Fe3Cr5S12 (space group P-3, trigonal) | DFT (r2SCAN) | cell volume per atom 17.5 Å³/atom
YPS (space group Pnma, orthorhombic) | r2SCAN+rVV10 | cell volume per atom 19.8 Å³/atom